free pair of neutral helium and indium atoms, pair energy minus the sum of the isolated-atom energies, lowest state found; scalar-relativistic CCSD(T) (remark: not checked against measurements); pair potential V(r) at r = 0.07 Å 11401.3 eV; pair potential V(r) at r = 0.1 Å 6611.3 eV; pair potential V(r) at r = 0.125 Å 4561.6 eV; pair potential V(r) at r = 0.15 Å 3317.9 eV; pair potential V(r) at r = 0.2 Å 1970.2 eV; pair potential V(r) at r = 0.25 Å 1280.3 eV
process H<sub>2</sub>O<sub>2</sub> + Si(OH)<sub>3</sub>(AsH<sub>2</sub>) → H<sub>2</sub>O + Si(OH)<sub>3</sub>(OAsH<sub>2</sub>) in the aqueous phase, un-ionized molecules at 1 M in pure water, without explicit solvation; r2SCAN-D4/SMD//B3LYP-D4 (remark: checked against only a few measurements); change in Gibbs energy on reaction at 25 °C -385.4 kJ mol⁻¹